## CuAu-ordered copper aluminum selenide
an optimally tuned hybrid (PBE-based, with a spin-orbit correction) results
calculated difference between the minimum direct gap and the fundamental gap with the optimally tuned hybrid functional: 0.00 eV

## BiNbO4 (Pnna)
an optimally tuned hybrid (PBE-based, with a spin-orbit correction) results
calculated difference between the minimum direct gap and the fundamental gap with the optimally tuned hybrid functional: 0.10 eV

## alpha-BaZn2As2 (Pnma)
an optimally tuned hybrid (PBE-based, with a spin-orbit correction) results
calculated difference between the minimum direct gap and the fundamental gap with the optimally tuned hybrid functional: 0.00 eV

## orthorhombic BaY2S4 (#62)
an optimally tuned hybrid (PBE-based, with a spin-orbit correction) results
calculated difference between the minimum direct gap and the fundamental gap with the optimally tuned hybrid functional: 0.00 eV